K2 Mg3 Mo6 O16 (P-3m1, trigonal) by r2SCAN meta-GGA -> atomic volume 12.6 A^3/atom
CsCuWTe4 (I-4) by r2SCAN+rVV10 -> atomic volume 34.0 A^3/atom
S3 Si2 (P-31m, trigonal) by r2SCAN+rVV10 -> atomic volume 22.9 A^3/atom
HgSn3Se7 (R-3) by r2SCAN+rVV10 -> atomic volume 26.6 A^3/atom